Calculated properties

When the reaction Ru(EtCp)2 → C14H17Ru* + H* (by C-H scission; Ru(EtCp)2 = bis(ethylcyclopentadienyl)ruthenium) at a full inhibitor layer of hexanethiol (bound by HexSH → C6H13S* + ½ H2; 6.1 per nm²), less one molecule per cell, on bare (111) face of copper (lateral cell area: 1.48 nm²) is calculated with r2SCAN+rVV10 (remark: an unconfirmed saddle; the inhibitors move aside, over an unknown barrier), the d(C–H) of the reacting pair at the TS is 1.83 angstrom, the d(H–Cu) of the reacting pair at the TS is 1.61 angstrom and the d(C–Cu) of the reacting pair at the TS is 2.20 angstrom.